* cubic diamond (C), substitutional Pd (Pd(C)), charge -2, spin 1, about C3v symmetry, nucleus: C with 4 C at 1.54 to 1.57 Å, 2.91 Å from the atom with the most spin, mean of 6 alike: HSE A_iso(¹³C) 6.31 MHz, dipolar part of the ¹³C hyperfine interaction, (A∥ − A_iso)/2 0.61 MHz, net unpaired spin inside the atomic Voronoi polyhedron 0.012 electrons, s-projected spin magnetization within the atom's PAW sphere 0.002 electrons, site-projected net spin of p character (PAW sphere) 0.005 electrons
* 4H-SiC (P6_3mc), N–Cl defect pair (N(i)–Cl(C)), 4H polytype, charge -1, spin 1/2, on the hexagonal site of C, about Cs symmetry, nucleus: C with 4 Si at 1.88 to 1.89 Å, 3.54 Å from the atom with the most spin, mean of 2 alike: HSE A_iso(¹³C) 23.3 MHz, dipolar part of the ¹³C hyperfine interaction, (A∥ − A_iso)/2 0.24 MHz, net unpaired spin inside the atomic Voronoi polyhedron 0.005 electrons, s-projected spin magnetization within the atom's PAW sphere 0.003 electrons